Simulation summary

SrF2 (Fm-3m), fluorite-type structure, in shear on (111) along [11-2], other stresses relaxed
functional: r²SCAN
minimum eigenvalue of the acoustic tensor at 21% shear strain: 14.9 GPa

nickel (Ni) (Fm-3m), in tension along [111], other stresses relaxed
functional: PBEsol
ρv² of the slowest elastic wave at 12.5% elongation: 6.1 GPa

molybdenum disilicide (MoSi2) (P6222), C40 structure, in shear on (0001) along [-12-10], other stresses relaxed
functional: r²SCAN
remark: treated as a metal, though r2SCAN gives it a small gap
minimum eigenvalue of the acoustic tensor at 19.8% shear strain: 58.0 GPa

Ti2AlC (P63/mmc), MAX-phase structure, in shear on (0001) along [1-100], other stresses relaxed
functional: r²SCAN
minimum eigenvalue of the acoustic tensor at 10.5% shear strain: 29.5 GPa

dinickel silicide (Ni2Si) (Pnma), Co2Si-type structure, axes b < a < c, in shear on (010) along [100], other stresses relaxed
functional: r²SCAN
minimum eigenvalue of the acoustic tensor at 12.2% shear strain: 16.7 GPa

ruthenium (Ru) (P63/mmc), in tension along [2-1-13], other stresses relaxed
functional: r²SCAN
ρv² of the slowest elastic wave at 5% elongation: 141.3 GPa

Ga2O3 (R-3c), corundum-type structure, in shear on (0001) along [-1100], other stresses relaxed
functional: r²SCAN
remark: past the first instability in r2SCAN
minimum eigenvalue of the acoustic tensor at 17.5% shear strain: -416.8 GPa
minimum eigenvalue of the acoustic tensor at 21% shear strain: -10.5 GPa

nickel monoaluminide (NiAl) (Pm-3m), under a constant hydrostatic pressure of 4 GPa, in shear on (110) along [001], other stresses relaxed, stress and strain counted from the hydrostatic state
functional: r²SCAN
remark: past the first instability in r2SCAN
minimum eigenvalue of the acoustic tensor at 21% shear strain: -5.5 GPa

silica (SiO2) (P41212), α-cristobalite structure, in tension along [110], other stresses relaxed
functional: r²SCAN
remark: the structure may change to another form before the highest stress; past the first instability in r2SCAN
ρv² of the slowest elastic wave at 15.6% elongation: 21.5 GPa
ρv² of the slowest elastic wave at 27.5% elongation: 13.6 GPa
ρv² of the slowest elastic wave at 52.5% elongation: 4.2 GPa

TiO2 (I41/amd), anatase structure, in tension along [001], other stresses relaxed
functional: r²SCAN
ρv² of the slowest elastic wave at 12.5% elongation: 8.8 GPa
ρv² of the slowest elastic wave at 15% elongation: 0.1 GPa

cobalt aluminide (CoAl) (Pm-3m), in biaxial tension in (111), equal strains in the plane, free along its normal
functional: r²SCAN
remark: run without spin, though a magnetic state lies lower at the highest stress
stiffness of the softest long-wavelength acoustic mode at 16% biaxial strain: 15.2 GPa

Mo5Si3 (I4/mcm), W5Si3-type structure, in shear on (110) along [001], other stresses relaxed
functional: r²SCAN
minimum eigenvalue of the acoustic tensor at 21% shear strain: 15.6 GPa

cadmium telluride (CdTe) (F-43m), in compression along [111], other stresses relaxed
functional: r²SCAN
stiffness of the softest long-wavelength acoustic mode at 16% compressive strain: 4.3 GPa
stiffness of the softest long-wavelength acoustic mode at 22% compressive strain: 1.7 GPa
stiffness of the softest long-wavelength acoustic mode at 24% compressive strain: 0.2 GPa

PdSi (Pnma), MnP-type structure, axes b < a < c, in shear on (101) along [010], other stresses relaxed
functional: r²SCAN
minimum eigenvalue of the acoustic tensor at 14% shear strain: 7.4 GPa

Rh (Fm-3m), in compression along [110], other stresses relaxed
functional: r²SCAN
stiffness of the softest long-wavelength acoustic mode at 8% compressive strain: 83.8 GPa
stiffness of the softest long-wavelength acoustic mode at 10% compressive strain: 63.3 GPa

tin dioxide (SnO2) (P42/mnm), rutile-type structure, in shear on (001) along [010], other stresses relaxed
functional: r²SCAN
minimum eigenvalue of the acoustic tensor at 35% shear strain: 1.4 GPa

tungsten carbide (WC) (P-6m2), WC-type structure, in shear on (10-11) along [-12-10], other stresses relaxed
functional: r²SCAN
minimum eigenvalue of the acoustic tensor at 17.5% shear strain: 62.8 GPa